[r2SCAN+rVV10] SrRh2 in Fd-3m, neutral C interstitial, 24-atom cell: density of electronic states g(E) within roughly 0.4 eV on either side of the Fermi level = 0.890 states/eV per atom
[DFT (PBEsol)] SrInCdSb2 in P3m1: density of electronic states g(E) within roughly 0.4 eV on either side of the Fermi level = 0.277 states/eV per atom, c11 = 51.22 GPa, c12 = 56.25 GPa, c13 = 24.88 GPa, c33 = 46.40 GPa, c44 = 24.10 GPa
[DFT-LDA] TaPbS2 in P63/mmc, no. 194, lead-site antimony (Sb_Pb), 1 in 8: density of electronic states g(E) within roughly 0.4 eV on either side of the Fermi level = 0.283 states/eV per atom
[DFT (PBEsol)] Sn2Si5C in P-42m: density of electronic states g(E) within roughly 0.4 eV on either side of the Fermi level = 0.334 states/eV per atom, largest normal-mode wavenumber at the simulation cell's Brillouin-zone center = 559.4 cm-1
[LAK] Ta2W2Se7Te in P1, no. 1: density of electronic states g(E) within roughly 0.4 eV on either side of the Fermi level = 0.423 states/eV per atom
[LAK] NbTi3O8 in Pmm2: density of electronic states g(E) within roughly 0.4 eV on either side of the Fermi level = 0.332 states/eV per atom
[WC] ordered Hf0.5Ti0.5Si in Pmn21, no. 31: density of electronic states g(E) within roughly 0.4 eV on either side of the Fermi level = 0.349 states/eV per atom
[DFT (PBE)] WN in P63mc, neutral W vacancy, 36-atom cell: density of electronic states g(E) within roughly 0.4 eV on either side of the Fermi level = 0.592 states/eV per atom